Simulation summary

Y2Sc3 (I4/mmm), (110) surface, 4.8 Å film by DFT-HSE06 → work function 2.57 eV
Co-Ni compound CoNi (No. 166), (10-11)-oriented surface, 8.5 Å film by vdW-DF-C09 (remark: doubtful: it includes the strain energy of another functional's geometry) → surface energy 3.15 J/m2
TaNb2Mo3 (P4/mmm) by DFT-HSE06 → calculated band gap 0.00 eV
MoReS$_{3}$Te (No. 6), free-standing 2D crystal, 3 layers by DFT-r2SCAN (remark: doubtful: the cells may differ in a second way, such as a distortion that only some of them made, so their differences needn't come from the stated change) → density of states within about 0.2 eV of the Fermi level 0.592 states/eV per atom
Pd-Ni compound PdNi$_{6}$ (No. 166) by MEAM (force field) → volume 11.6 Å³/atom
Ba2BiTaO6 (R-3), Cs substituting for Ba, 1 in 8 by DFT-r2SCAN (remark: doubtful) → substitution energy 3.72 eV
ordered MoP$_{1.5}$As$_{0.5}$ (010) (No. 8), 7.9 Å film by DFT (LDA) (remark: doubtful: it includes the strain energy of another functional's geometry) → surface energy 2.60 J/m2
Ta-Mo-Co compound Ta$_{6}$Mo$_{5}$Co (No. 71), (001)-oriented surface, 20.2 Å film by r²SCAN+rVV10 → surface energy 3.36 J/m2